First-principles data

At the r²SCAN level, interstitial H in amorphous In-Ga-Zn oxide (In:Ga:Zn = 1:3:2) (168-atom sample no. 4) (remark: a learned potential made the glass; the activation energy is too high, to judge by measurements) shows a long-range migration barrier from the deepest site (charge +1) of 1.33 eV.
According to RPBE//rev-vdW-DF2, SiCl2N(C(CH3)(NCH3))(CH3)* → Me-amd* + SiCl2* on the Co/Si-terminated CoSi(100) surface (Me-amd: N,N'-dimethylacetamidinate) (remark: not checked against measurements) has a reaction energy (each species adsorbed separately) of 0.03 eV.
According to HSE06, In on S's site in free-standing monolayer 2H-WS2 (remark: not checked against measurements) has a formation energy when neutral (from solid In and α-S) of 3.41 eV.
According to r²SCAN, Cl_O in amorphous In-Ga oxide (In:Ga = 1:2) (at an O site originally bonded to Ga at 1.86 Å, Ga at 1.87 Å, Ga at 2.06 Å, Fermi level at the conduction band minimum, against ½Cl2 and ½O2) (remark: a learned potential made the glass; not checked against measurements; one site in one model; in a larger cell the conduction band may take its electrons; includes a lasting rearrangement of the glass) has a formation energy (charge -1) of 3.13 eV.
At the r2SCAN on HSE06 geometries level, Tc at a substitutional site (Tc(Si)) in diamond cubic Si (Fd-3m, no. 227) (charge 0, spin 1/2, about D2d symmetry, nucleus: Tc with 4 Si at 2.37 Å, part of the defect and with the most spin) (remark: not checked against measurements) shows a quadrupole coupling eQVzz/h of ⁹⁹Tc of -28.8 MHz.
At the PBEsol ΔSCF on HSE06 geometries level, a Si atom (bonded to 2 O at 1.65 to 1.66 Å and 1 C at 1.89 Å; 1.5 Å from the defect's centre; 1.1 Å into the amorphous SiO2 from the interface at the C face (000-1) of 4H-SiC) at an O vacancy (charge 0; 1.7 Å into the amorphous SiO2 from the interface at the C face (000-1) of 4H-SiC) in a stack of SiO2 on the (0001) and (000-1) surfaces of 4H-SiC (remark: atoms' shifts narrowly missed their lab check; one small model of the interface; the frozen core made Si's shifts 12% too large in test molecules; includes this model's interface dipole) shows a core-level Si 2p binding-energy shift (relative to the mean line inside the 4H-SiC without the defect) of 0.87 eV, an initial-state part of the Si 2p shift (relative to the mean line inside the 4H-SiC without the defect) of 0.69 eV and a final-state (screening) part of the Si 2p shift (relative to the mean line inside the 4H-SiC without the defect) of 0.18 eV.
According to r2SCAN+rVV10, RuCp2 adsorbed on hydroxylated monoclinic HfO2(-111), with 2.3 terminal OH, 2.3 bridging OH and 2.3 H2O per nm² (coverage 0.76 per nm², intact) has a deformation energy of the surface of 0.32 eV, a deformation energy of the adsorbate of 0.03 eV, an interaction energy of the deformed adsorbate and surface of -1.16 eV and a nonlocal dispersion term of the adsorption energy of -0.55 eV.
At the PBEsol ΔSCF on r2SCAN geometries level, a Li–Sn defect pair (Li(Zn)–Sn(Ga)) in monoclinic InGaZnO4 (P2/m, no. 10) (Ga and Zn ordered in rows, charge 0, atom: Sn with 5 O at 1.97 to 2.08 Å, part of the defect) (remark: such values missed their lab check, which had only other elements) shows a core-level Sn 3d binding-energy shift (relative to Sn on Ga's site at charge +1) of -0.45 eV.